Computed values

1. hexagonal gallium nitride, N on the Ga site, charge +3, Cs symmetry, local vibrational mode: the 5th highest of 6, mostly of atoms other than the defect's N, in a phonon gap: r2SCAN E_kin(atom)/E_kin(mode) for N at 1.40 Å from the defect N (larger ratio of 2 such atoms) 0.53, mode localization by kinetic energy fraction on the more weakly participating of 2 N neighbors 1.40 Å from the defect's N 0.34, modal KE fraction (N neighbor, 1.31 Å from defect N) 0.04
2. zincblende indium phosphide, pair made of substitutional O on the P site and substitutional Si on the In site, charge 0, Cs symmetry, local vibrational mode: the 2nd highest of 8, an asymmetric P-Si-P stretch: r2SCAN KE(defect Si)/KE(mode) 0.63, greater of the fractional contributions to the mode kinetic energy from the 2 P neighbours 2.30 Å away from the Si of the defect 0.17, squared amplitude of the normalised mass-weighted eigenvector on a P atom 2.30 Å from the defect Si, smaller of 2 such values 0.17, angular deviation from ⟨110⟩ of the motion of the silicon atom in the defect 0 degrees
3. 4H-silicon carbide in P63mc, pair made of substitutional B on the Si site and substitutional Mg on the Si site, 4H polytype, charge 0, C1 symmetry, local vibrational mode: the highest of 3, mostly of atoms other than the defect's B, in a phonon gap: r2SCAN (remark: the ground state's spin is unsure) fraction of the mode's kinetic energy on a C atom 1.76 Å from the defect's B atom 0.33, fraction of the mode's kinetic energy on a C atom 1.75 Å from the defect's B atom 0.23, KE(defect B)/KE(mode) 0.09, fraction of the mode's kinetic energy on a C atom 1.79 Å from the defect's B atom 0.05
4. zincblende aluminum arsenide in F-43m, pair made of substitutional C on the As site and H at an interstitial site, charge -2, C2v symmetry, local vibrational mode: the 12th highest of 14, in a phonon gap: r2SCAN KE(Al)/KE(mode) for Al at 1.79 Å from defect H (higher ratio of 2 such atoms) 0.20, fraction of the mode's kinetic energy on an Al atom 1.79 Å from the defect's H (smaller fraction of 2 such atoms) 0.19, KE(Al)/KE(mode) for Al at 1.98 Å from defect C (higher ratio of 2 such atoms) 0.12, KE(defect C)/KE(mode) 0.11, fraction of the mode's kinetic energy on an Al atom 1.98 Å from the defect's C (smaller fraction of 2 such atoms) 0.11